DFT results

According to DFT-HSE06, Pt_Hf in ordered Hf0.5Zr0.5O2 in Pc, no. 7 (spin-polarized, total moment 1 μB at charge state -1 and 0 μB at charge state -2, not the lowest-energy structure but a metastable one at charge state -2) (remark: one vibration describes it poorly; such barriers missed their lab check, and real ones can be far lower) has a classical activation energy for electron capture at charge -1, from the CC diagram of 0.28 eV and an electron capture barrier from Marcus theory (initial charge state -1) of 0.21 eV.